Computed values

Task: estimate the Boltzmann equation in the hybrid HSE06, with O's mass set to 64 result for Mn2CrSbO6 in R3 (temperature: 300, mass of: O, mass: 64.0).
Answer: mean width of the phonons, as a share of their frequency, at 300 K by the Boltzmann equation in HSE06, with one element's mass changed 1.33 %, share of the lattice thermal conductivity that is tunnelling between modes at 300 K by the Boltzmann equation in HSE06, with one element's mass changed 4.86 %, share of the heat-carrying phonons' scattering that is by four-phonon collisions at 300 K by the Boltzmann equation in HSE06, with one element's mass changed 8.0 % and free path beyond which half of the heat is carried at 300 K by the Boltzmann equation in HSE06, with one element's mass changed 29.6 nm

Task: estimate the r²SCAN result for PtTe in P42/mmc.
Answer: density 10.09 g/cm³, energy above competing phases 71 meV/atom, cohesive energy 4.29 eV/atom and states at Fermi level 0.09 per eV per atom

Task: estimate the r2SCAN+U result for CaNiO7P2 in P-1.
Answer: largest atomic moment 1.75 μB, magnetisation 0.00 T and lead of parallel spins over the best other order -2 meV per magnetic atom

Task: estimate the HSE06 result for Bi3ScSe6 in R-3.
Answer: mobility of electrons along the channel 12.3 cm²/(V s) and rate at which polar phonons scatter the channel's electrons 128.0 per ps

Task: estimate the LDA result for LaSbTe in P4/nmm.
Answer: formation energy -1.30 eV per atom

Q: What does r²SCAN give for Ag2BaS4Si in I222?
A: The bulk modulus is 45 GPa.

Q: What does r²SCAN give for NpNiRu in Imma (remark: the magnetic order is undecided)?
A: The magnetic moment is 0.00 μB per atom.

Task: estimate the r²SCAN result for the (11-22) surface of AlB2-type MgB2 in P6/mmm.
Answer: work function 3.82 eV